Calculated properties

At the HSE06 level, B11 TiAg [P4/nmm] (remark: doubtful) shows a density of states N(E) averaged over approximately E<sub>F</sub> ± 0.2 eV of 0.268 states/eV per atom and a ⟨v<sub>F</sub>⟩ of 6.146 10⁵ m/s. At the HSE06 level, the (110) surface plane of Cs<sub>2</sub>GeBr<sub>6</sub> [#225] (15.1 Å thick film) shows an E<sub>vac</sub> − E<sub>CBM</sub> of 4.92 eV. According to BLYP, a neutral vacancy on the Sc sublattice (site 3 of 3) in YSc<sub>3</sub>In<sub>2</sub>N<sub>6</sub> (yttrium scandium indium nitride) [#5] (calculated in a cell of 36 atoms) (remark: doubtful: the moment doesn't fit the electron count, so bands are partly filled on this k-mesh) has a net spin magnetic moment per cell of 1.185 μ_B and a maximum local spin moment of 0.164 μ_B. At the PBEsol level, a Nb dopant on a Zr site in Zr<sub>2</sub>Si (zirconium silicide) [#140] (1/16 substitution) shows a density of states N(E) averaged over approximately E<sub>F</sub> ± 0.4 eV of 0.565 states/eV per atom. According to HSE06+D3, a nanosheet of Na<sub>2</sub>H<sub>6</sub>PtO<sub>6</sub> [#147] (2L) has a separation of the outermost nuclei along the surface normal of 8.295 Å and an avg. interlayer spacing of 4.620 Å. According to vdW-DF-C09, Nb<sub>12</sub>AlSi<sub>5</sub>C<sub>6</sub> [#189] (remark: doubtful: it includes the strain energy of another functional's geometry) has a Nb<sub>2</sub>AlC–Nb<sub>2</sub>SiC mixing energy (P63/mmc endmembers as reference) of 6.884 meV/atom. At the r2SCAN level, Lu4CS3 [Cmmm] shows a volume per atom of 18.5 Å^3/atom. According to LDA, the (100) surface of K2PtAs2 [Cmcm] (12.6 Å film) (remark: doubtful: the gap is so narrow that the bands may be crossed or inverted) has a theoretical band gap of 0.07 eV. At the vdW-DF3-opt1 level, In substituting for Ga (next to 2 Co and 3 Ga) in LaCoGa6 [P4/mmm] (1 in 24) shows a density of states N(E) averaged over approximately E<sub>F</sub> ± 0.4 eV of 0.413 states/eV per atom. According to r2SCAN, Zn substituting for Ga (next to 4 As) in Ga2Al4As5Sb [R3] (1 in 8) has an energy of substitution of 0.78 eV. At the rev-vdW-DF2 level, a Sn dopant on a Sb site in Sc<sub>3</sub>Sb<sub>2</sub>Te [#12] (1/10 substitution) shows a density of states N(E) averaged over approximately E<sub>F</sub> ± 0.4 eV of 0.397 states/eV per atom. At the PBEsol level, Cu substituting for Pt (next to 1 Mg and 11 Pt) in MgPt8 [I4/mmm] (1 in 24) shows an energy of substitution of 0.10 eV.